r2SCAN gives LaCoZnGa2 in P4/mmm, #123 a DOS at the Fermi level of 0.16 per eV per atom. r2SCAN+rVV10 gives SrLaPd in Cmcm, #63 a DOS at the Fermi level of 0.91 per eV per atom. r2SCAN predicts that FeNi3Pt2 in Fmmm, #69 has a DOS at the Fermi level of 0.96 per eV per atom. r2SCAN predicts that Ni16GeP5 in P-1, #2 has a DOS at the Fermi level of 0.46 per eV per atom.